Simulation summary

TaTiB$_2$ [R$\bar{3}$m] by DFT (PBE) → density 8.745 g/cm^3, average nearest-neighbor distance 2.277 Å, lattice parameter a 3.232 Å, unit cell dimension c 15.77 Å, mean bond length between the Ti site and its 6 nearest neighbours 2.271 Å
CdSc$_2$O$_4$ [Fd$\bar{3}$m], lattice parameters set to CdGa$_2$O$_4$ values by MACE-MPA-0 (machine-learned potential) (remark: without LO-TO splitting) → maximum zone-center phonon frequency (no LO-TO splitting) 719 cm-1